Computed values

Ti₆Ge₂Ta (P-62m) by HISS+SOC -> theoretical band gap 0.00 eV
Mn₄Pd₅ (I4/mmm) by r²SCAN (remark: not the ground state) -> theoretical band gap 0.00 eV
HfPt₂SSe₅ (P3m1) by r²SCAN -> theoretical band gap 0.40 eV
CaNiN (calcium nickel nitride) (P4₂/mmc) by HSE06 -> theoretical band gap 0.00 eV